Computed values

w-Al0.83Sc0.17N:La with La at 16.7% of cation sites, 0 GPa, Al32Sc8La8N48 quasirandom supercell, single configuration, one polar domain | r²SCAN+rVV10 (remark: not checked against measurements) | second-order elastic constant C11: 231 GPa | second-order elastic constant C12: 134 GPa | second-order elastic constant C13: 112 GPa | second-order elastic constant C33: 233 GPa | second-order elastic constant C44: 64 GPa
strontium-doped HfO2 in the polar Pca2_1 phase, Sr on 3.12% of cation sites with compensating V_O on 1.56% of O sites, coherently strained (001) film, -2% biaxial, disorder represented by one Hf31SrO63 quasirandom cell, single ferroelectric domain, 1-axis long, 3-axis parallel to the fluorite-referenced polarization | PBEsol (remark: not checked against measurements) | second-order elastic constant C11: 433 GPa | second-order elastic constant C22: 377 GPa | second-order elastic constant C33: 400 GPa | second-order elastic constant C23: 141 GPa | second-order elastic constant C13: 140 GPa | second-order elastic constant C12: 189 GPa
magnesium-doped Hf0.5Zr0.5O2 in the polar Pca2_1 phase, Mg on 3.12% of cation sites with compensating V_O on 1.56% of O sites, coherently strained (001) film, +2% biaxial, disorder represented by one Zr16Hf15MgO63 quasirandom cell, single ferroelectric domain, 1-axis long, 3-axis parallel to the fluorite-referenced polarization | r2SCAN (remark: not checked against measurements) | second-order elastic constant C11: 211 GPa | second-order elastic constant C22: 356 GPa | second-order elastic constant C33: 355 GPa | second-order elastic constant C23: 105 GPa | second-order elastic constant C13: 58 GPa | second-order elastic constant C12: 58 GPa
w-Ga0.75Sc0.25N:Y with Y at 2.08% of cation sites, 0 GPa, Ga35Sc12YN48 quasirandom supercell, single configuration, one polar domain | r2SCAN (remark: not checked against measurements) | second-order elastic constant C11: 292 GPa | second-order elastic constant C12: 136 GPa | second-order elastic constant C13: 117 GPa | second-order elastic constant C33: 259 GPa | second-order elastic constant C44: 79 GPa
wurtzite Al0.67Sc0.33N with 2.08% Ca and 2.08% Ti on the cation sublattice, 0 GPa, Al30Sc16TiCaN48 quasirandom supercell, single configuration, one polar domain | r²SCAN+rVV10 (remark: not checked against measurements) | second-order elastic constant C11: 302 GPa | second-order elastic constant C12: 150 GPa | second-order elastic constant C13: 133 GPa | second-order elastic constant C33: 196 GPa | second-order elastic constant C44: 101 GPa
w-Al0.83Sc0.17N:Ga with Ga at 33.3% of cation sites, 0 GPa, Al24Ga16Sc8N48 quasirandom supercell, single configuration, one polar domain | LDA (remark: not checked against measurements) | second-order elastic constant C11: 334 GPa | second-order elastic constant C12: 147 GPa | second-order elastic constant C13: 126 GPa | second-order elastic constant C33: 298 GPa | second-order elastic constant C44: 94 GPa
Sn-substituted Pca2₁ HfO2, 6.25% of cation sites, coherently strained (111) film, 0% biaxial, disorder represented by one Hf30Sn2O64 quasirandom cell, single ferroelectric domain, 1-axis long, 3-axis parallel to the fluorite-referenced polarization | PBEsol (remark: not checked against measurements) | second-order elastic constant C11: 364 GPa | second-order elastic constant C22: 393 GPa | second-order elastic constant C33: 383 GPa | second-order elastic constant C23: 127 GPa | second-order elastic constant C13: 105 GPa | second-order elastic constant C12: 143 GPa
w-Al0.67Sc0.33N:B with B at 8.33% of cation sites, (0001) film, 0% biaxial strain, one Al28Sc16B4N48 SQS, single-domain | r²SCAN+rVV10 (remark: not checked against measurements) | second-order elastic constant C11: 303 GPa | second-order elastic constant C12: 153 GPa | second-order elastic constant C13: 125 GPa | second-order elastic constant C33: 196 GPa | second-order elastic constant C44: 98 GPa